DFT results

- GaAl2P3 in P3m1, #156, (11-20) facet, 9.7 Å slab: WC (remark: doubtful: it includes the strain energy of another functional's geometry) surface energy 0.96 J/m²
- zinc-blende cadmium(II) sulfide in F-43m, #216, (110) facet, 6.2 Å slab: WC (remark: doubtful: it includes the strain energy of another functional's geometry) surface energy 0.53 J/m²
- wurtzite AlN in P63mc, (10-10) surface, 10.8 Å film: MACE-MPA-0 (machine-learned potential) surface energy 2.01 J/m²
- tungsten mononitride in P63mc, #186, (10-10) facet, 9.9 Å slab: DFT-PBE (remark: doubtful: it includes the strain energy of another functional's geometry) surface energy 0.88 J/m²
- rock-salt yttrium(III) nitride, (001) facet, 7.3 Å slab: DFT (LDA) (remark: doubtful: it includes the strain energy of another functional's geometry) surface energy 1.28 J/m²
- face-centered cubic gold, (111) facet, 14.4 Å slab: CHGNet 0.3.0 (machine-learned potential) surface energy 0.36 J/m² [lab value: Au (fcc, Fm-3m): mean surface energy 1.4 J/m² (solid surface tension)]
- hcp metallic rhodium, (11-20) facet, 5.5 Å slab: rev-vdW-DF2 (remark: doubtful: it includes the strain energy of another functional's geometry) surface energy 2.89 J/m²
- Mn2CoPd in P4/mmm, (110) surface, 8.3 Å film: DFT-r2SCAN (remark: doubtful: it includes the strain energy of another functional's geometry) surface energy 2.03 J/m²
- Hf2Ta3C5 in Immm, #71, (010) facet, 4.5 Å slab: DFT-PBEsol surface energy 2.07 J/m²
- ScCuS2 in P3m1, #156, (11-20) facet, 9.3 Å slab: DFT-PBE (remark: doubtful: it includes the strain energy of another functional's geometry) surface energy 0.59 J/m²
- SnPtS4 in Imma, #74, (110) facet, 5.1 Å slab: DFT-PBE (remark: doubtful: it includes the strain energy of another functional's geometry) surface energy 0.54 J/m²
- Ti2SeS in Imm2, #44, (100) facet, 9.9 Å slab: rev-vdW-DF2 (remark: doubtful: it includes the strain energy of another functional's geometry) surface energy 1.69 J/m²
- In3P2Sb in P3m1, #156, (11-20) facet, 6.5 Å slab: DFT (LDA) (remark: doubtful: it includes the strain energy of another functional's geometry) surface energy 0.68 J/m²
- titanium monosilicide in Cmmm, #65, (100) facet, 9.0 Å slab: DFT-PBEsol surface energy 1.78 J/m²
- AlBNSb in P3m1, #156, (11-20) facet, 3.4 Å slab: PET-OMat-S (machine-learned potential) surface energy 0.17 J/m²
- InAlPAs in R3m, #160, (11-20) facet, 16.3 Å slab: DFT-PBEsol surface energy 0.62 J/m²
- PdAg2ZnAl4 in Amm2, #38, (010) facet, 7.4 Å slab: DFT-PBEsol surface energy 1.13 J/m²
- rock-salt hafnium(IV) carbide in Fm-3m, #225, (110) facet, 9.9 Å slab: DFT-PBE surface energy 3.58 J/m² [lab value: HfC (phase not stated): mean surface energy 1.825 J/m² (1773 K, multiphase equilibrium)]
- BaAg2SnS4 in I222, #23, (010) facet, 10.7 Å slab: DFT-r2SCAN surface energy 0.29 J/m²
- MnZn in Pm-3m, #221, (110) facet, 10.4 Å slab: DFT (LDA) (remark: doubtful: it includes the strain energy of another functional's geometry) surface energy 2.02 J/m²
- InGaAsBi in R3m, #160, (11-20) facet, 8.9 Å slab: DFT-PBE surface energy 0.35 J/m²
- YSc2In2N5 in Immm, #71, (010) facet, 4.7 Å slab: DFT-PBE (remark: doubtful: it includes the strain energy of another functional's geometry) surface energy 0.78 J/m²
- Fe5PtNi4 in P4/mmm, (110) surface, 3.6 Å film: DFT-PBEsol surface energy 2.59 J/m²
- WMo2Si6 in C222, #21, (001) facet, 13.2 Å slab: DFT-PBEsol surface energy 2.23 J/m²